Calculated properties

Within PBE+D3(BJ), W2Mo2S5Te3 in Cm (+1.5% biaxial strain in the (010) plane) (remark: doubtful) is found to have an electron effective mass of 0.68 m_e.
Within DFT (LDA), GaN in P63/mmc is found to have an electron effective mass of 0.19 m_e. In the lab, GaN (P63mc) shows an electron mass of 0.2 m_e.
SnSSe in No. 9 (uniaxially strained by +0.8% along [010]) was studied in GLLB-SC, where its electron effective mass equals 0.36 m_e.
Within DFT (PBEsol), LaY₃O₆ in No. 8 (+1.6% [001] uniaxial strain, lateral dimensions fixed) (remark: doubtful) is found to have an electron effective mass of 1.10 m_e.
Within DFT (LDA), 2H-MoTe2 in P63/mmc (+1.2% uniaxial strain along [1-100]) (remark: doubtful) is found to have an electron effective mass of 0.45 m_e.
Within DFT (PBE), ordered Sn₀.₁Si₀.₄Ge₀.₅ in No. 8 is found to have an electron effective mass of 0.24 m_e.
ordered Sn₀.₅Si₀.₅O₂ in No. 216 (at the lattice parameters of GeSiO₄) was studied in DFT (PBEsol), where its electron effective mass equals 0.59 m_e.
An ultrathin sheet of GeTaVS₆ (uniaxial ΔL/L0 = +1.5% along the in-plane direction orthogonal to a shortest lattice vector) was studied in DFT (LDA) (remark: doubtful: the gap is so narrow that the bands may be inverted), where its electron effective mass equals 2.53 m_e.
ordered MoS₁.₅Se₀.₅ in No. 156 (-3% [0001] uniaxial strain, lateral dimensions fixed) was studied in PBE+D2, where its electron effective mass equals 0.55 m_e.
Within PBEsol+U, ordered Si₀.₅Ge₀.₅O₂ in No. 216 is found to have an electron effective mass of 0.59 m_e.
Within DFT (LDA), Ga₅ScN₆ in No. 146 (at the lattice parameters of Ga₅AlN₆) is found to have an electron effective mass of 0.24 m_e.
PbCdS₂ in No. 160 (under 4 GPa pressure) was studied in DFT (PBE), where its electron effective mass equals 0.66 m_e.
Within DFT (PBE), BAs in F-43m (on the lattice of BP) is found to have an electron effective mass of 0.29 m_e.
AlGaO₃ in No. 161 (ε_biax = +1.2% in the (0001) plane) was studied in WC, where its electron effective mass equals 0.33 m_e.
Li₂BaTa₂O₇ in No. 139 (+1.5% [110] uniaxial strain, lateral dimensions fixed) was studied in vdW-DF-cx, where its electron effective mass equals 0.42 m_e.
Within DFT (PBEsol), rock salt AgCl in No. 225 (uniaxially strained by +0.75% along [110]) is found to have an electron effective mass of 0.25 m_e. Experimentally, unstrained AgCl (Fm-3m) has an electron mass of 0.43 m_e (polaron mass, cyclotron resonance).
Within DFT (PBE), InGaAl₄N₆ in No. 8 (ε_biax = -2% in the (010) plane) is found to have an electron effective mass of 0.26 m_e.
WSeTe in No. 164 was studied in PBE+D3(BJ), where its electron effective mass equals 0.46 m_e.
Within DFT (PBE), ordered K₀.₂₅Li₁.₇₅O in No. 215 is found to have an electron effective mass of 0.59 m_e.
Within DFT (LDA), thortveitite (Sc₂Si₂O₇) in No. 12 (ε_biax = +1% in the (001) plane) is found to have an electron effective mass of 1.99 m_e.
Within DFT (PBE), Li₂SbNbO₆ in No. 148 is found to have an electron effective mass of 0.69 m_e.
Ga₄Al₃As₆P in No. 119 was studied in PBE+D3, where its electron effective mass equals 0.07 m_e.
Within DFT (PBEsol), LiCuO in No. 67 is found to have an electron effective mass of 0.47 m_e.
OsO₄ in No. 15 was studied in r2SCAN+rVV10, where its electron effective mass equals 2.20 m_e.